First-principles data

We ran LAK on r²SCAN geometries on the 72 Ga atoms in amorphous-phase Ga2O3 (defect-free, melt-quenched sample 5) (remark: such values missed their lab check; a learned potential made the glass) and found that its mean abs(C_Q) of Ga-71 over all sites is 16.9 MHz, its ⁷¹Ga QCC C_Q (mean magnitude over the 39 atoms with oxygen coordination number 4) is 18.5 MHz, its ⁷¹Ga QCC C_Q (mean magnitude over the 28 atoms with oxygen coordination number 5) is 15.4 MHz and its ⁷¹Ga QCC C_Q (mean magnitude over the 5 atoms with oxygen coordination number 6) is 12.3 MHz.
We ran LAK on r²SCAN geometries on the 24 Ga atoms in amorphous gallium zinc oxide with an atomic Ga:Zn ratio of 1:2 (defect-free, melt-quenched sample 4) (remark: such values missed their lab check; a learned potential made the glass) and found that its mean abs(C_Q) of Ga-71 over all sites is 14.5 MHz, its ⁷¹Ga QCC C_Q (mean magnitude over the 19 atoms with oxygen coordination number 4) is 14.9 MHz and its ⁷¹Ga QCC C_Q (mean magnitude over the 5 atoms with oxygen coordination number 5) is 12.9 MHz.